PW6B95-D3(BJ)//ωB97X-D3(BJ) run on gas-phase reaction HfCp2Cl2 + SiF(OH)(OSiH3)2 → Hf(OSiF(OSiH3)2)CpCl2 + CpH, second reactant: a molecular model of a silanol beside a fluoride; surface modeled: silica (remark: not checked against measurements) finished: reaction enthalpy at 298 K = -15.1 kJ/mol
RPBE//PBE0-D3(BJ) run on gas-phase reaction Ru(Me-amd)2(CO)2 → Ru(Me-amd)(CO)2 + Me-amd, Me-amd: N,N'-dimethylacetamidinate (remark: not checked against measurements) finished: reaction enthalpy at 298 K = 221.8 kJ/mol
RPBE//PBE0-D3(BJ) run on gas-phase reaction SiI3N(CH3)2 → CH3NCH2 + SiHI3 (remark: not checked against measurements) finished: reaction enthalpy at 298 K = 107.1 kJ/mol
CCSD(T)//ωB97X-D3(BJ) run on oxidative addition Pt(CH3)2(CO)2(g) + NH3(g) → PtH(CH3)2(NH2)(CO)2(g) (remark: the same calculation in ωB97M-V missed its lab check on transition metals' reaction enthalpies) finished: reaction enthalpy at 298 K = 151.0 kJ/mol
PW6B95-D3(BJ)//ωB97X-D3(BJ) run on gas-phase Si2H6 oxidative addition to the (acac)Rh fragment giving (acac)Rh(SiH3)2, acac: acetylacetonate (remark: the same calculation in ωB97M-V missed its lab check on transition metals' reaction enthalpies; a ground state's spin is unsure; a species has a lower, rearranged form; the bond is only partly broken in the product) finished: reaction enthalpy at 298 K = -229.1 kJ/mol
RPBE//PBE0-D3(BJ) run on gas-phase reaction CH3NHCCH → CH3NCCH + H (remark: not checked against measurements) finished: reaction enthalpy at 298 K = 305.0 kJ/mol
PW6B95-D3(BJ)//ωB97X-D3(BJ) run on oxidative addition Ru(CO)4(g) + H2(g) → RuH2(CO)4(g) (remark: the same calculation in ωB97M-V missed its lab check on transition metals' reaction enthalpies) finished: reaction enthalpy at 298 K = -93.6 kJ/mol
ωB97M-V//ωB97X-D3(BJ) run on gas-phase reaction MoCl5 + Si(OH)2(OSiH3)2 → Mo(OSi(OH)(OSiH3)2)Cl4 + HCl, second reactant: a molecular model of a geminal silanol; surface modeled: silica (remark: not checked against measurements) finished: reaction enthalpy at 298 K = -55.6 kJ/mol, Gibbs energy of reaction at 100 °C and 1 bar = -33.9 kJ/mol, Gibbs energy of reaction at 200 °C and 1 bar = -27.5 kJ/mol, Gibbs energy of reaction at 300 °C and 1 bar = -21.1 kJ/mol, Gibbs energy of reaction at 400 °C and 1 bar = -14.6 kJ/mol
PBE0-D3(BJ) run on gas-phase reaction Bi(tBu)3 → BiH(tBu)2 + Me2C=CH2 (remark: not checked against measurements) finished: reaction enthalpy at 298 K = 79.7 kJ/mol, reaction entropy at 298 K and 1 bar = 200 J/(mol K)
CCSD(T)//PBE0-D3(BJ) run on the gas-phase reaction B(OiPr)3 + H2S → B(OiPr)2(SH) + iPrOH (remark: not checked against measurements) finished: reaction enthalpy at 298 K = 71.6 kJ/mol
CCSD(T)//PBE0-D3(BJ) run on gas-phase reaction Ti(NEt2)(OMe)3 → Ti(NHEt)(OMe)3 + C2H4 (remark: not checked against measurements) finished: reaction enthalpy at 298 K = 81.4 kJ/mol
ωB97M-V//PBE0-D3(BJ) run on gas-phase reaction Lu(OEt)3 → Lu(OH)(OEt)2 + C2H4 (remark: not checked against measurements) finished: reaction enthalpy at 298 K = 56.2 kJ/mol, Gibbs energy of reaction at 298 K and 1 bar = 9 kJ/mol, Gibbs energy of reaction at 500 K and 1 bar = -25 kJ/mol, Gibbs energy of reaction at 700 K and 1 bar = -61 kJ/mol